Simulation summary

* BaAg2S2 in I41/amd, No. 141: PBEsol (remark: without LO-TO splitting) ω_max(Γ) 343 cm⁻¹
* ScAs3Se6 in R3m, No. 160: r2SCAN+D3(BJ) mass density 5.340 g/cm³, mean distance to the closest neighbouring atom 2.643 Å, cell parameter a 3.786 Å, lattice parameter c 55.89 Å, As-site bond length averaged over the 6 nearest neighbours 2.713 Å
* HfGe3Si2N8 in R3m, No. 160: PBEsol formation enthalpy -0.55 eV per atom
* CaPtGeSi2 in I4mm, No. 107, on the lattice of CaNiGeSi2: HSE06 calculated VBM–CBM gap 0.00 eV